* pristine α-Al2O3(0001), surface Al atom (bonded to 5 O; 0.6 Å below the adsorbate-free surface's top heavy atom) beside reacted ZnEt2 (split into C2H5Zn (on O) and C2H5 (on Al)), 0.73 nm⁻² coverage: r2SCAN+rVV10 (remark: other products may be lower) distance from Al to its nearest bonded O neighbour 1.72 Å, longest Al–O bond length 2.21 Å